Calculated properties

compound & space group & system & functional & remark & result \\
\hline
zinc-blende GeSi & F-43m, cubic & tantalum on the silicon site, ordered model, charge +1, Ta relaxed off the site, like an interstitial beside a vacancy, no free-carrier scattering, 1e20 defects/cm³ & r²SCAN + T-matrix and Boltzmann transport & this method missed its lab check on dopants that give free carriers; the real, disordered material conducts heat much less well & mean phonon-defect scattering rate τ⁻¹ at a frequency of 0.5 THz 0.079 ns⁻¹; mean phonon-defect scattering rate τ⁻¹ at a frequency of 1 THz 1.6 ns⁻¹; mean phonon-defect scattering rate τ⁻¹ at a frequency of 1.5 THz 17 ns⁻¹; mean phonon-defect scattering rate τ⁻¹ at a frequency of 2 THz 140 ns⁻¹; mean phonon-defect scattering rate τ⁻¹ at a frequency of 3 THz 140 ns⁻¹; mean phonon-defect scattering rate τ⁻¹ at a frequency of 4 THz 180 ns⁻¹ \\
4H-SiC & P63mc & Fe on Si's site, 4H polytype, hexagonal (h) Si site, charge -1, 5 unpaired electrons, no free-carrier scattering, 1e20 defects/cm³ & HSE06 (partly with r²SCAN force constants) + T-matrix and Boltzmann transport & the same calculation in r2SCAN missed its lab check on dopants that give free carriers; the defect's scattering is probably a little low; leaves out scattering by the defect's spin or reorientation & mean phonon-defect scattering rate τ⁻¹ at a frequency of 2 THz 0.16 ns⁻¹; mean phonon-defect scattering rate τ⁻¹ at a frequency of 3 THz 1.0 ns⁻¹; mean phonon-defect scattering rate τ⁻¹ at a frequency of 4 THz 5.2 ns⁻¹; mean phonon-defect scattering rate τ⁻¹ at a frequency of 6 THz 190 ns⁻¹; mean phonon-defect scattering rate τ⁻¹ at a frequency of 8 THz 110 ns⁻¹; mean phonon-defect scattering rate τ⁻¹ at a frequency of 12 THz 76 ns⁻¹ \\
rutile SnO2 & P42/mnm & vacancy on O's site, charge +2, no free-carrier scattering, 1e20 defects/cm³ & PBEsol (partly with r²SCAN force constants) + T-matrix and Boltzmann transport & the same calculation in r2SCAN missed its lab check on dopants that give free carriers; the defect's scattering is probably a little low; a lower structure may have been missed; this charge state may not be the stable one & mean phonon-defect scattering rate τ⁻¹ at a frequency of 1.5 THz 2.6 ns⁻¹; mean phonon-defect scattering rate τ⁻¹ at a frequency of 2 THz 12 ns⁻¹; mean phonon-defect scattering rate τ⁻¹ at a frequency of 3 THz 65 ns⁻¹; mean phonon-defect scattering rate τ⁻¹ at a frequency of 4 THz 60 ns⁻¹; mean phonon-defect scattering rate τ⁻¹ at a frequency of 6 THz 90 ns⁻¹; mean phonon-defect scattering rate τ⁻¹ at a frequency of 8 THz 71 ns⁻¹ \\
zinc-blende BP & - & P vacancy, charge +1, no free-carrier scattering, 1e20 defects/cm³ & HSE06 (partly with r²SCAN force constants) + T-matrix and Boltzmann transport & the same calculation in r2SCAN missed its lab check on dopants that give free carriers; from a small supercell, whose images affect the defect strongly; a lower structure may have been missed; this charge state may not be the stable one & mean phonon-defect scattering rate τ⁻¹ at a frequency of 1.5 THz 0.31 ns⁻¹; mean phonon-defect scattering rate τ⁻¹ at a frequency of 2 THz 1.0 ns⁻¹; mean phonon-defect scattering rate τ⁻¹ at a frequency of 3 THz 5.8 ns⁻¹; mean phonon-defect scattering rate τ⁻¹ at a frequency of 4 THz 23 ns⁻¹; mean phonon-defect scattering rate τ⁻¹ at a frequency of 6 THz 190 ns⁻¹; mean phonon-defect scattering rate τ⁻¹ at a frequency of 8 THz 180 ns⁻¹ \\
GaAs & - & phosphorus on the gallium site, charge +1, 1 unpaired electron, no free-carrier scattering, 1e20 defects/cm³ & r²SCAN + T-matrix and Boltzmann transport & this method missed its lab check on dopants that give free carriers; the defect's scattering is probably a little low; leaves out scattering by the defect's spin or reorientation & mean phonon-defect scattering rate τ⁻¹ at a frequency of 0.5 THz 0.52 ns⁻¹; mean phonon-defect scattering rate τ⁻¹ at a frequency of 1 THz 18 ns⁻¹; mean phonon-defect scattering rate τ⁻¹ at a frequency of 1.5 THz 180 ns⁻¹; mean phonon-defect scattering rate τ⁻¹ at a frequency of 2 THz 91 ns⁻¹; mean phonon-defect scattering rate τ⁻¹ at a frequency of 3 THz 47 ns⁻¹; mean phonon-defect scattering rate τ⁻¹ at a frequency of 4 THz 33 ns⁻¹ \\
diamond (C) & - & fluorine in an interstitial position, neutral, 1 unpaired electron, 1e20 defects/cm³ & r²SCAN + T-matrix and Boltzmann transport & this method missed its lab check; leaves out scattering by the defect's spin or reorientation; rough, as an atom is too loosely held to be harmonic & mean phonon-defect scattering rate τ⁻¹ at a frequency of 4 THz 1.5 ns⁻¹; mean phonon-defect scattering rate τ⁻¹ at a frequency of 6 THz 180 ns⁻¹; mean phonon-defect scattering rate τ⁻¹ at a frequency of 8 THz 9.0 ns⁻¹; mean phonon-defect scattering rate τ⁻¹ at a frequency of 12 THz 13 ns⁻¹; mean phonon-defect scattering rate τ⁻¹ at a frequency of 16 THz 56 ns⁻¹; mean phonon-defect scattering rate τ⁻¹ at a frequency of 24 THz 84 ns⁻¹ \\
B3 AlP & - & carbon on the aluminum site, charge +1, no free-carrier scattering, 1e20 defects/cm³ & r²SCAN + T-matrix and Boltzmann transport & this method missed its lab check on dopants that give free carriers; the defect's scattering is probably a little low & mean phonon-defect scattering rate τ⁻¹ at a frequency of 1 THz 0.053 ns⁻¹; mean phonon-defect scattering rate τ⁻¹ at a frequency of 1.5 THz 0.34 ns⁻¹; mean phonon-defect scattering rate τ⁻¹ at a frequency of 2 THz 1.4 ns⁻¹; mean phonon-defect scattering rate τ⁻¹ at a frequency of 3 THz 15 ns⁻¹; mean phonon-defect scattering rate τ⁻¹ at a frequency of 4 THz 68 ns⁻¹; mean phonon-defect scattering rate τ⁻¹ at a frequency of 6 THz 130 ns⁻¹ \\
α-Al$_{2}$O$_{3}$ & - & copper on the aluminum site, charge -2, Cu relaxed off the site, no free-carrier scattering, 1e20 defects/cm³ & HSE06 (partly with r²SCAN force constants) + T-matrix and Boltzmann transport & the same calculation in r2SCAN missed its lab check on dopants that give free carriers; the defect's scattering is probably a little low & mean phonon-defect scattering rate τ⁻¹ at a frequency of 2 THz 1.7 ns⁻¹; mean phonon-defect scattering rate τ⁻¹ at a frequency of 3 THz 47 ns⁻¹; mean phonon-defect scattering rate τ⁻¹ at a frequency of 4 THz 110 ns⁻¹; mean phonon-defect scattering rate τ⁻¹ at a frequency of 6 THz 100 ns⁻¹; mean phonon-defect scattering rate τ⁻¹ at a frequency of 8 THz 140 ns⁻¹; mean phonon-defect scattering rate τ⁻¹ at a frequency of 12 THz 180 ns⁻¹ \\
alpha-Ga$_{2}$O$_{3}$ & - & phosphorus on the oxygen site, charge -1, no free-carrier scattering, 1e20 defects/cm³ & PBEsol (partly with r²SCAN force constants) + T-matrix and Boltzmann transport & the same calculation in r2SCAN missed its lab check on dopants that give free carriers; the defect's scattering is probably a little low & mean phonon-defect scattering rate τ⁻¹ at a frequency of 1.5 THz 6.1 ns⁻¹; mean phonon-defect scattering rate τ⁻¹ at a frequency of 2 THz 30 ns⁻¹; mean phonon-defect scattering rate τ⁻¹ at a frequency of 3 THz 170 ns⁻¹; mean phonon-defect scattering rate τ⁻¹ at a frequency of 4 THz 120 ns⁻¹; mean phonon-defect scattering rate τ⁻¹ at a frequency of 6 THz 120 ns⁻¹; mean phonon-defect scattering rate τ⁻¹ at a frequency of 8 THz 160 ns⁻¹ \\
wurtzite GaN & P63mc & Er on Ga's site, neutral, 1e20 defects/cm³ & PBEsol (partly with r²SCAN force constants) + T-matrix and Boltzmann transport & the same calculation in r2SCAN missed its lab check; from a small supercell, whose images affect the defect strongly & mean phonon-defect scattering rate τ⁻¹ at a frequency of 1 THz 0.32 ns⁻¹; mean phonon-defect scattering rate τ⁻¹ at a frequency of 1.5 THz 2.5 ns⁻¹; mean phonon-defect scattering rate τ⁻¹ at a frequency of 2 THz 20 ns⁻¹; mean phonon-defect scattering rate τ⁻¹ at a frequency of 3 THz 190 ns⁻¹; mean phonon-defect scattering rate τ⁻¹ at a frequency of 4 THz 54 ns⁻¹; mean phonon-defect scattering rate τ⁻¹ at a frequency of 6 THz 36 ns⁻¹ \\
monoclinic HfO$_{2}$ & P2$_{1}$/c, monoclinic & zirconium on the hafnium site, neutral, 1e20 defects/cm³ & HSE06 (partly with r²SCAN force constants) + T-matrix and Boltzmann transport & the same calculation in r2SCAN missed its lab check; the host's anharmonic force constants fit less well than usual & mean phonon-defect scattering rate τ⁻¹ at a frequency of 1.5 THz 0.26 ns⁻¹; mean phonon-defect scattering rate τ⁻¹ at a frequency of 2 THz 0.86 ns⁻¹; mean phonon-defect scattering rate τ⁻¹ at a frequency of 3 THz 5.9 ns⁻¹; mean phonon-defect scattering rate τ⁻¹ at a frequency of 4 THz 23 ns⁻¹; mean phonon-defect scattering rate τ⁻¹ at a frequency of 6 THz 36 ns⁻¹; mean phonon-defect scattering rate τ⁻¹ at a frequency of 8 THz 49 ns⁻¹ \\
MgO & - & lead on the magnesium site, neutral, 1e20 defects/cm³ & HSE06 (partly with r²SCAN force constants) + T-matrix and Boltzmann transport & the same calculation in r2SCAN missed its lab check & mean phonon-defect scattering rate τ⁻¹ at a frequency of 2 THz 15 ns⁻¹; mean phonon-defect scattering rate τ⁻¹ at a frequency of 3 THz 740 ns⁻¹; mean phonon-defect scattering rate τ⁻¹ at a frequency of 4 THz 96 ns⁻¹; mean phonon-defect scattering rate τ⁻¹ at a frequency of 6 THz 76 ns⁻¹; mean phonon-defect scattering rate τ⁻¹ at a frequency of 8 THz 140 ns⁻¹; mean phonon-defect scattering rate τ⁻¹ at a frequency of 12 THz 200 ns⁻¹ \\
Ge & - & titanium substitutional, neutral, 1e20 defects/cm³ & HSE06 (partly with r²SCAN force constants) + T-matrix and Boltzmann transport & the same calculation in r2SCAN missed its lab check; from a small supercell, whose images affect the defect strongly & mean phonon-defect scattering rate τ⁻¹ at a frequency of 0.5 THz 0.12 ns⁻¹; mean phonon-defect scattering rate τ⁻¹ at a frequency of 1 THz 2.3 ns⁻¹; mean phonon-defect scattering rate τ⁻¹ at a frequency of 1.5 THz 22 ns⁻¹; mean phonon-defect scattering rate τ⁻¹ at a frequency of 2 THz 150 ns⁻¹; mean phonon-defect scattering rate τ⁻¹ at a frequency of 3 THz 68 ns⁻¹; mean phonon-defect scattering rate τ⁻¹ at a frequency of 4 THz 15 ns⁻¹ \\
BN & F-43m & W on B's site, charge +1, 2 unpaired electrons, no free-carrier scattering, 1e20 defects/cm³ & HSE06 (partly with r²SCAN force constants) + T-matrix and Boltzmann transport & the same calculation in r2SCAN missed its lab check on dopants that give free carriers; the defect's scattering is probably a little low; leaves out scattering by the defect's spin or reorientation; from a small supercell, whose images affect the defect strongly & mean phonon-defect scattering rate τ⁻¹ at a frequency of 3 THz 140 ns⁻¹; mean phonon-defect scattering rate τ⁻¹ at a frequency of 4 THz 260 ns⁻¹; mean phonon-defect scattering rate τ⁻¹ at a frequency of 6 THz 38 ns⁻¹; mean phonon-defect scattering rate τ⁻¹ at a frequency of 8 THz 42 ns⁻¹; mean phonon-defect scattering rate τ⁻¹ at a frequency of 12 THz 82 ns⁻¹; mean phonon-defect scattering rate τ⁻¹ at a frequency of 16 THz 120 ns⁻¹ \\
ZnInGaO4 & R3m & Y on Zn's site, ordered model, charge +1, no free-carrier scattering, 1e20 defects/cm³ & HSE06 (partly with r²SCAN force constants) + T-matrix and Boltzmann transport & the same calculation in r2SCAN missed its lab check on dopants that give free carriers; the defect's scattering is probably a little low; the real, disordered material conducts heat much less well & mean phonon-defect scattering rate τ⁻¹ at a frequency of 0.5 THz 0.031 ns⁻¹; mean phonon-defect scattering rate τ⁻¹ at a frequency of 1 THz 0.45 ns⁻¹; mean phonon-defect scattering rate τ⁻¹ at a frequency of 1.5 THz 3.4 ns⁻¹; mean phonon-defect scattering rate τ⁻¹ at a frequency of 2 THz 12 ns⁻¹; mean phonon-defect scattering rate τ⁻¹ at a frequency of 3 THz 56 ns⁻¹; mean phonon-defect scattering rate τ⁻¹ at a frequency of 4 THz 24 ns⁻¹ \\
diamond cubic Si & Fd-3m & interstitial Cl, charge +1, no free-carrier scattering, 1e20 defects/cm³ & HSE06 (partly with r²SCAN force constants) + T-matrix and Boltzmann transport & the same calculation in r2SCAN missed its lab check on dopants that give free carriers; from a small supercell, whose images affect the defect strongly; rough, as an atom is too loosely held to be harmonic & mean phonon-defect scattering rate τ⁻¹ at a frequency of 1 THz 0.098 ns⁻¹; mean phonon-defect scattering rate τ⁻¹ at a frequency of 1.5 THz 67 ns⁻¹; mean phonon-defect scattering rate τ⁻¹ at a frequency of 2 THz 1.4 ns⁻¹; mean phonon-defect scattering rate τ⁻¹ at a frequency of 3 THz 25 ns⁻¹; mean phonon-defect scattering rate τ⁻¹ at a frequency of 4 THz 89 ns⁻¹; mean phonon-defect scattering rate τ⁻¹ at a frequency of 6 THz 75 ns⁻¹ \\
AlN & - & arsenic on the aluminum site, neutral, 1e20 defects/cm³ & HSE06 (partly with r²SCAN force constants) + T-matrix and Boltzmann transport & the same calculation in r2SCAN missed its lab check & mean phonon-defect scattering rate τ⁻¹ at a frequency of 2 THz 4.1 ns⁻¹; mean phonon-defect scattering rate τ⁻¹ at a frequency of 3 THz 130 ns⁻¹; mean phonon-defect scattering rate τ⁻¹ at a frequency of 4 THz 250 ns⁻¹; mean phonon-defect scattering rate τ⁻¹ at a frequency of 6 THz 120 ns⁻¹; mean phonon-defect scattering rate τ⁻¹ at a frequency of 8 THz 110 ns⁻¹; mean phonon-defect scattering rate τ⁻¹ at a frequency of 12 THz 120 ns⁻¹ \\
m-ZrO$_{2}$ & - & zinc on the zirconium site, charge -2, no free-carrier scattering, 1e20 defects/cm³ & PBEsol (partly with r²SCAN force constants) + T-matrix and Boltzmann transport & the same calculation in r2SCAN missed its lab check on dopants that give free carriers; the defect's scattering is probably a little low; the host's anharmonic force constants fit less well than usual & mean phonon-defect scattering rate τ⁻¹ at a frequency of 1.5 THz 7.7 ns⁻¹; mean phonon-defect scattering rate τ⁻¹ at a frequency of 2 THz 34 ns⁻¹; mean phonon-defect scattering rate τ⁻¹ at a frequency of 3 THz 130 ns⁻¹; mean phonon-defect scattering rate τ⁻¹ at a frequency of 4 THz 110 ns⁻¹; mean phonon-defect scattering rate τ⁻¹ at a frequency of 6 THz 120 ns⁻¹; mean phonon-defect scattering rate τ⁻¹ at a frequency of 8 THz 130 ns⁻¹ \\
AlSb & - & tin on the aluminum site, charge +1, no free-carrier scattering, 1e20 defects/cm³ & HSE06 (partly with r²SCAN force constants) + T-matrix and Boltzmann transport & the same calculation in r2SCAN missed its lab check on dopants that give free carriers; the defect's scattering is probably a little low & mean phonon-defect scattering rate τ⁻¹ at a frequency of 0.5 THz 0.042 ns⁻¹; mean phonon-defect scattering rate τ⁻¹ at a frequency of 1 THz 1.2 ns⁻¹; mean phonon-defect scattering rate τ⁻¹ at a frequency of 1.5 THz 29 ns⁻¹; mean phonon-defect scattering rate τ⁻¹ at a frequency of 2 THz 49 ns⁻¹; mean phonon-defect scattering rate τ⁻¹ at a frequency of 3 THz 22 ns⁻¹ \\
zinc-blende AlAs & F-43m & Ge on Al's site, charge +1, no free-carrier scattering, 1e20 defects/cm³ & PBEsol (partly with r²SCAN force constants) + T-matrix and Boltzmann transport & the same calculation in r2SCAN missed its lab check on dopants that give free carriers; the defect's scattering is probably a little low & mean phonon-defect scattering rate τ⁻¹ at a frequency of 0.5 THz 0.0089 ns⁻¹; mean phonon-defect scattering rate τ⁻¹ at a frequency of 1 THz 0.17 ns⁻¹; mean phonon-defect scattering rate τ⁻¹ at a frequency of 1.5 THz 1.2 ns⁻¹; mean phonon-defect scattering rate τ⁻¹ at a frequency of 2 THz 7.2 ns⁻¹; mean phonon-defect scattering rate τ⁻¹ at a frequency of 3 THz 26 ns⁻¹; mean phonon-defect scattering rate τ⁻¹ at a frequency of 4 THz 15 ns⁻¹ \\
GaSb & - & hydrogen on the antimony site, charge -2, H relaxed off the site, like an interstitial beside a vacancy, no free-carrier scattering, 1e20 defects/cm³ & PBEsol (partly with r²SCAN force constants) + T-matrix and Boltzmann transport & the same calculation in r2SCAN missed its lab check on dopants that give free carriers; the defect's scattering is probably a little low; from a small supercell, whose images affect the defect strongly; the host's gap nearly or wholly closes in this functional; rough, as an atom is too loosely held to be harmonic & mean phonon-defect scattering rate τ⁻¹ at a frequency of 0.5 THz 120 ns⁻¹; mean phonon-defect scattering rate τ⁻¹ at a frequency of 1 THz 54 ns⁻¹; mean phonon-defect scattering rate τ⁻¹ at a frequency of 1.5 THz 110 ns⁻¹; mean phonon-defect scattering rate τ⁻¹ at a frequency of 2 THz 99 ns⁻¹; mean phonon-defect scattering rate τ⁻¹ at a frequency of 3 THz 140 ns⁻¹ \\
ZnO & - & O vacancy, neutral, 1e20 defects/cm³ & HSE06 (partly with r²SCAN force constants) + T-matrix and Boltzmann transport & the same calculation in r2SCAN missed its lab check; a lower structure may have been missed; this charge state may not be the stable one & mean phonon-defect scattering rate τ⁻¹ at a frequency of 1.5 THz 1.6 ns⁻¹; mean phonon-defect scattering rate τ⁻¹ at a frequency of 2 THz 9.7 ns⁻¹; mean phonon-defect scattering rate τ⁻¹ at a frequency of 3 THz 48 ns⁻¹; mean phonon-defect scattering rate τ⁻¹ at a frequency of 4 THz 53 ns⁻¹ \\
zinc-blende BAs & - & antimony on the boron site, neutral, 1e20 defects/cm³ & HSE06 (partly with r²SCAN force constants) + T-matrix and Boltzmann transport & the same calculation in r2SCAN missed its lab check; rough, as its electronic state depends on the k-points; rough, as an atom is too loosely held to be harmonic; the force constants are rough & mean phonon-defect scattering rate τ⁻¹ at a frequency of 1.5 THz 16 ns⁻¹; mean phonon-defect scattering rate τ⁻¹ at a frequency of 2 THz 190 ns⁻¹; mean phonon-defect scattering rate τ⁻¹ at a frequency of 3 THz 29 ns⁻¹; mean phonon-defect scattering rate τ⁻¹ at a frequency of 4 THz 73 ns⁻¹; mean phonon-defect scattering rate τ⁻¹ at a frequency of 6 THz 74 ns⁻¹; mean phonon-defect scattering rate τ⁻¹ at a frequency of 8 THz 85 ns⁻¹ \\
InP & - & silicon in an interstitial position, charge +2, no free-carrier scattering, 1e20 defects/cm³ & r²SCAN + T-matrix and Boltzmann transport & this method missed its lab check on dopants that give free carriers; the defect's scattering is probably a little low & mean phonon-defect scattering rate τ⁻¹ at a frequency of 0.5 THz 0.014 ns⁻¹; mean phonon-defect scattering rate τ⁻¹ at a frequency of 1 THz 0.70 ns⁻¹; mean phonon-defect scattering rate τ⁻¹ at a frequency of 1.5 THz 19 ns⁻¹; mean phonon-defect scattering rate τ⁻¹ at a frequency of 2 THz 73 ns⁻¹; mean phonon-defect scattering rate τ⁻¹ at a frequency of 3 THz 140 ns⁻¹ \\
GaP & - & hydrogen on the phosphorus site, charge +2, H relaxed off the site, no free-carrier scattering, 1e20 defects/cm³ & r²SCAN + T-matrix and Boltzmann transport & this method missed its lab check on dopants that give free carriers; the defect's scattering is probably a little low; rough, as an atom is too loosely held to be harmonic & mean phonon-defect scattering rate τ⁻¹ at a frequency of 0.5 THz 0.17 ns⁻¹; mean phonon-defect scattering rate τ⁻¹ at a frequency of 1 THz 3.7 ns⁻¹; mean phonon-defect scattering rate τ⁻¹ at a frequency of 1.5 THz 37 ns⁻¹; mean phonon-defect scattering rate τ⁻¹ at a frequency of 2 THz 170 ns⁻¹; mean phonon-defect scattering rate τ⁻¹ at a frequency of 3 THz 91 ns⁻¹ \\
InAs & - & boron on the indium site, neutral, 1e20 defects/cm³ & r²SCAN + T-matrix and Boltzmann transport & this method missed its lab check; the host's gap nearly or wholly closes in this functional & mean phonon-defect scattering rate τ⁻¹ at a frequency of 0.5 THz 0.13 ns⁻¹; mean phonon-defect scattering rate τ⁻¹ at a frequency of 1 THz 3.7 ns⁻¹; mean phonon-defect scattering rate τ⁻¹ at a frequency of 1.5 THz 35 ns⁻¹; mean phonon-defect scattering rate τ⁻¹ at a frequency of 2 THz 70 ns⁻¹ \\